First-principles data

crystal, space group, system, method, remark, result
OH-terminated α-cristobalite SiO2(101) with 4.9 single Si-OH groups per nm², -, "band of the O-H stretch of hydrogen-bonded OH bonded to Si (the lower in wavenumber of 2 such; one mode per cell) at the reacting site after the step O-H* + SiMe2(NMe2)2 → O-SiMe2(NMe2)* + HNMe2, A_cell = 1.6 nm²", rev-vdW-DF2, such values missed their lab check in r2SCAN+rVV10; the product may have lower forms, ν̃_harm 2285 1/cm
dissociative electron attachment to gas-phase BOBr yielding O⁻ and BBr, -, -, ωB97M-V//ωB97X-D3(BJ), not checked against measurements, thermodynamic threshold (T = 0 K) 6.84 eV
clean silicon (001) surface with a 2×1 reconstruction, -, "reaction SiH2Cl2(g) → SiHCl2* + H* (dissociative adsorption; SiHCl2 goes to the Ge atom and H to the Si atom) at the two atoms of one dimer (bare Si and bare Ge), lateral cell area of 2.36 nm²", HSE06-D3(BJ)//r2SCAN+rVV10, r2SCAN+rVV10 missed its lab check on barriers, "activation energy with respect to the adsorbed reactant 0.42 eV; ΔETS with reactants at infinite separation as reference -0.23 eV; activation energy for the back reaction 1.94 eV; overall activation energy, largest rise from any state to a later one 0.42 eV"
"hydroxylated (-111) surface of monoclinic ZrO2, with 4.5 bridging OH groups per nm²", -, "reaction O-H* + Ru(EtCp)(NC4H4) → O-Ru(EtCp)* + pyrrole (Ru(EtCp)(NC4H4) = (ethylcyclopentadienyl)(pyrrolyl)ruthenium), at a gas pressure of 10 Pa, in a 1.33 nm² simulation cell", transition-state theory on ωB97M-V//r2SCAN+rVV10, not checked against measurements, "Arrhenius activation energy for desorption of the gaseous product at 250 °C 1.07 eV; 250 °C desorption rate constant of the gaseous product, as log10(k/s⁻¹) 6.3"
Al(C2H5)2Cl* → Al(C2H5)Cl* + C2H5* on Al-terminated Al3Ta(110), -, -, r2SCAN+rVV10//rev-vdW-DF2, this method puts whole depositions too far uphill, ΔEr (each adsorbed species calculated separately) 0.34 eV
the (110) surface of anatase (I41/amd) TiO2, -, "with water at a chemical potential of -1.5 eV from a free molecule's energy at 0 K, lowest termination found", r2SCAN+rVV10, this method missed its lab check, surface energy 1.43 J/m²
Mg-substituted polar orthorhombic ZrO2 with Mg on 3.12% of cation sites and 1.56% of the O sites vacant to compensate it, -, "(111) film, +2% biaxial strain, Zr31MgO63 SQS cell, homogeneous polarization switching via Pbcm with O crossing the cation planes", r2SCAN+rVV10, not checked against measurements, "switching barrier Eb 140.0 meV per formula unit; ΔE(reversed − initial), same dopant site occupancy -1.4 meV per formula unit; c-axis spontaneous polarization, half the polarization change on switching 69.9 μC/cm²; spontaneous polarisation normal to the film surface, Ps,⊥ 39.8 μC/cm²"
a-InGaZnO (In:Ga:Zn = 3:1:1), -, "O atom (bonded to 1 In, 1 Ga and 2 Zn; 3.56 Å from the defect) at an O vacancy holding one H (charge +1; as H on metal; the missing O was bonded to 2 In and 1 Zn; nearest metals In at 1.9 Å, In at 2.2 Å, Zn at 3.0 Å, Ga at 3.2 Å and In at 3.7 Å)", LAK on r2SCAN geometries, such values missed their lab check; a learned potential made the glass; includes a lasting rearrangement of the glass, ¹⁷O C_Q 1.79 MHz
one helium atom on suspended graphene containing a single carbon vacancy, -, -, rev-vdW-DF2 on r2SCAN+rVV10 geometries, "r2SCAN+rVV10 missed its lab check on the few such cases measured; partly strain, at r2SCAN+rVV10's lattice constant", permeation transition-state energy relative to the gas phase 3.36 eV
"fluorinated β-Ga2O3(010) (rearranged, terminal + bridging F) with 5.8 HF/nm² adsorbed", -, A = 1.37 nm² per surface cell, r2SCAN+rVV10, "a rebuilt layer, which a real surface needn't reach", "shift of the vacuum level from the unmodified surface, relative to the potential deep in the slab -1.84 eV"
"native tungsten oxide, modeled as amorphous WO3 with 4.1 OH groups per nm², relative to amorphous SiO2 with 4.1 OH groups per nm²", -, "initial uptake of MoCl5 after the inhibitor butylphosphonic acid (100 Pa; a full layer wherever it stays), at 10 Pa precursor", transition-state theory on optB88-vdW//r2SCAN+rVV10 (no better than guessing on published processes), "r2SCAN+rVV10 missed its lab check on sticking probabilities; first steps on ideal surfaces, not a film's selectivity; one patch of a glass that a learned potential made; the limits are for a further step that takes 1 s or no time; the slab has a lower form; this approach missed its lab check on selectivity; uptake on SiO2 is rough; uptake on oxidised W is rough", "lower bound on log₁₀(r_W,ox/r_SiO2) for oxidized W at 250 °C -1.9; lower bound on log₁₀(r_W,ox/r_SiO2) for oxidized W at 400 °C -0.8; lower bound on log₁₀(r_W,ox/r_SiO2) for oxidized W at 550 °C -0.2; upper bound of the log10 uptake-rate ratio of oxidised W to SiO2 at 250 °C 2.3; upper bound of the log10 uptake-rate ratio of oxidised W to SiO2 at 400 °C 2.4; upper bound of the log10 uptake-rate ratio of oxidised W to SiO2 at 550 °C 2.1"
am-InGaZnO4 with a surface OH concentration of 6.9 per nm², -, "C atom (bonded to H and 2 C, and to Ga of the surface) of intact adsorbed InCp, at a coverage of 0.86/nm²", PBEsol ΔSCF on r2SCAN+rVV10 geometries, "its lab check passed, but had no case like this; one small patch, and a learned potential made the glass; the surface is metastable, as it has a lower form; partly dissociated, with a bond stretched by over 18%", "C 1s core-level binding energy (CLBE, from the surface's pre-adsorption vacuum level, aligned to one measured peak) 288.67 eV"
"hexafluorobutadiene adsorbed on Si(100)-(2×1), with one NH2 and one H on each dimer, and every NH2 on the same side of the row", -, "undissociated, 0.85 molecules/nm²", rev-vdW-DF2//r2SCAN+rVV10, "not checked against measurements; at best metastable, as a reacted form is lower in r2SCAN+rVV10", adsorption energy E_ads (negative = exothermic) -0.36 eV
scandium trialuminide, "Pm-3m, cubic", "freestanding 1.18-nm-thick (111)-oriented thin film, 5 atomic planes, ordered array of 3.5 F adatoms per nm² on the upper surface, at 300 K, current flow in the [1-21] direction", RPBE on rescaled r2SCAN geometries, not checked against measurements, ballistic conductance per unit width 4.49 G₀/nm; conductance per unit cross-section in the ballistic limit 0.291 ×10¹⁵ S/m²; ballistic conductance per unit area normalised by its bulk value 0.524; ratio of electrical conductivity to that of the bulk for a common constant relaxation time 0.215; ballistic conductance normalized to the clean-film value in the same crystallographic direction 0.853
the reaction CHCN* → CH* + CN* on N/Ti-terminated TiN(100), -, -, RPBE//rev-vdW-DF2, -, reaction barrier measured from the adsorbed reactant 2.12 eV
2H-WS2 (P63/mmc) containing 2.3×10²¹ cm⁻³ substitutional N_S defects (6.25% of S sites), -, "bulk layered crystal, periodic array of neutral dopants, at the undoped r2SCAN+rVV10 lattice, site symmetry 3m", r2SCAN+rVV10, not checked against measurements, avg. NN bond length at the N atom 2.009 Å; off-centre displacement of nitrogen 0.52 Å; average distance from the original host atom to its nearest neighbors before substitution 2.409 Å
IrAl, "Pm-3m, cubic", Ir-site Ni, RPBE, it's magnetic in only some functionals, "m_loc(Ni defect), sign relative to the total moment of the cell 0.00 Bohr magnetons"
Mo solute at the Σ13 (31-40)/[0001] symmetrical tilt grain boundary of hcp Ru, -, 0.83 nm² per solute atom, PBEsol, only its sign in r2SCAN was checked against measurements, "Rice-Wang change in work of separation per solute atom, solute left in its as-cleaved position (negative if embrittling) 0.29 eV"
P42/nmc tetragonal modification of HfO2, -, "in-plane lattice fixed to the polar phase's (001) plane at 0% biaxial strain, most stable orientation of this phase", r2SCAN+rVV10, -, "V per cation 33.12 Å^3; σ∥ (mean in-plane stress, tensile positive) 0.5 GPa"
hydrogen–calcium neutral-atom pair in isolation, -, "lowest electronic state found, unrestricted calculation", scalar-relativistic r2SCAN, -, S² expectation value at an internuclear distance of 0.6 Å 0.76; S² expectation value at an internuclear distance of 0.7 Å 0.76; S² expectation value at an internuclear distance of 0.8 Å 0.76; S² expectation value at an internuclear distance of 0.9 Å 0.75; S² expectation value at an internuclear distance of 1 Å 0.75; S² expectation value at an internuclear distance of 1.1 Å 0.75
amorphous In-Ga-O with In:Ga = 1:2, -, "H atom (neighbours Ga at 2.04 Å (which has 4 O); nearest O at 2.29 and 2.36 Å) with the most spin in its sphere at interstitial H (charge 0; as H on metal; nearest metals Ga at 2.0 Å, Ga at 2.7 Å, Ga at 2.8 Å, Ga at 3.0 Å and Ga at 3.1 Å)", r²SCAN, a learned potential made the glass; this form is never the stable one in HSE06, A_iso(¹H) 1261 MHz; ¹H hyperfine coupling tensor principal component (smallest in magnitude) 1255 MHz; ¹H hyperfine interaction along the principal axis of second-strongest coupling 1258 MHz; ¹H A-tensor principal value (largest by absolute value) 1270 MHz
NCCN/Rh(211) adsorption system, -, -, RPBE//rev-vdW-DF2, the same calculation in rev-vdW-DF2 missed its lab check, "energy of formation from NH3(g), CH4(g) and H2(g) 5.64 eV"
Si-Ge bond breaking by F⁻(aq) in SiGe modeled as a SiH(SiH3)2-GeH3 cluster, -, "3 extra explicit H2O, [etchant] = 1 M, associative pathway", r2SCAN-D4/SMD//B3LYP-D4, "this method missed its lab check; no saddle was found, so a constrained structure stands in for it", Gibbs free energy of TS2 (Si–Ge bond cleavage) relative to the separated reactants at 25 °C 100.6 kJ/mol
a-InGaZnO (In:Ga:Zn = 3:1:2), -, "In atom (bonded to 6 O at 2.06 to 2.57 Å), defect-free, melt-quenched sample 7", LAK on r2SCAN geometries, "such values missed their lab check, which had only other elements; a learned potential made the glass", C_Q (e²qQ/h) of ¹¹⁵In -345 MHz